Within ωB97M-V/SMD//B3LYP-D4, the second intermediate in the aqueous cleavage of the B-O bond of B(OH)2-OSi(OH)3 (a cluster model of borosilicate glass) by HF (4 further explicit waters, etchant at 1 mol/L, associative path; at this point: adduct) is found to have a Wiberg bond index (WBI) for the B-O bond to the departing group of 0.53, an intrinsic atomic orbital (IAO) charge on the B center of 0.97 e, a leaving O atom charge (IAO) of -0.78 e and a Wiberg bond index (WBI) for the new B-F bond of 0.72.
the first transition state in the aqueous cleavage of the B-O bond of B(OH)F-OSi(OH)3 (a cluster model of borosilicate glass) by OH⁻ with N(CH3)4⁺ (3 further explicit waters, etchant at 1 mol/L, its parts already together, associative path; at this point: B-O forms and H transfer) was studied in ωB97M-V/SMD//B3LYP-D4, where its Wiberg bond index (WBI) for the B-O bond to the departing group equals 0.95, its intrinsic atomic orbital (IAO) charge on the B center equals 0.99 e, its leaving O atom charge (IAO) equals -0.89 e and its forming-bond B–O Wiberg index equals 0.24.
the second transition state in the aqueous cleavage of the B-O bond of B(OH)2-OPO(OH)2 (a cluster model of borophosphosilicate glass) by H3PO4 (3 further explicit waters, etchant at 1 mol/L, associative path; at this point: H transfer) was studied in ωB97M-V/SMD//B3LYP-D4, where its Wiberg bond index (WBI) for the B-O bond to the departing group equals 0.70, its intrinsic atomic orbital (IAO) charge on the B center equals 0.90 e and its leaving O atom charge (IAO) equals -0.85 e.
the second intermediate in the aqueous cleavage of the B-O bond of B(OH)2-OSi(OH)3 (a cluster model of borosilicate glass) by acid hydrolysis with H3O⁺ (6 further explicit waters, etchant at 1 mol/L, associative path; at this point: adduct) was studied in ωB97M-V/SMD//B3LYP-D4, where its Wiberg bond index (WBI) for the B-O bond to the departing group equals 0.59, its intrinsic atomic orbital (IAO) charge on the B center equals 0.91 e and its leaving O atom charge (IAO) equals -0.76 e.
the first transition state in the aqueous cleavage of the B-O bond of B(OH)2-OSi(OH)3 (a cluster model of borosilicate glass) by H3PO4 (4 further explicit waters, etchant at 1 mol/L, associative path; at this point: B-O forms) was studied in ωB97M-V/SMD//B3LYP-D4, where its Wiberg bond index (WBI) for the B-O bond to the departing group equals 0.90, its intrinsic atomic orbital (IAO) charge on the B center equals 0.92 e, its leaving O atom charge (IAO) equals -0.88 e and its forming-bond B–O Wiberg index equals 0.28.